First-principles data

Within optB86b-vdW, Zn3BaO4 (No. 65) is found to have a theoretical band gap of 0.29 eV.
Within r2SCAN, AlB3Sb4 (No. 8) is found to have a mean distance from Sb to its 4 nearest neighbours of 2.386 Å.
Pd3Ir2 (No. 12) was studied in HSEsol, where its volume equals 14.1 Å³/atom.
Ge2W (No. 139) was studied in PBEsol, where its resistivity at 300 K equals 33.8 μΩ cm.